Simulation summary

[r²SCAN] TiC (Fm-3m), N trapped at a vacancy of Ti, N next to 5 Ti, host C displaced off the lattice sites: shortest nitrogen-titanium distance = 2.04 Å, d(N–V_C) with the vacancy at the nearest ideal C site = 0.17 Å, off-centre distance of N from the nearest Ti vacancy site = 2.3 Å